First-principles data

Formula; Space group; System; Functional; Remark; IP [eV]
rhombohedral TaSiC2; R3m, #160; (11-20) facet, film 6.4 angstroms in thickness; PBEsol; -; 4.31
BNbO4; I41/amd; (110) surface, 8.9 Å film; PBE; -; 7.86
InAlAs2; P3m1; (11-20) surface, 10.4 Å film; HSEsol; -; 5.61
orthorhombic ZrO2; Pca21, #29; (100) facet, film 5.3 angstroms in thickness; r2SCAN+rVV10; doubtful: the cells may differ in a second way, such as a distortion that only some of them made, so their differences needn't come from the stated change; 7.66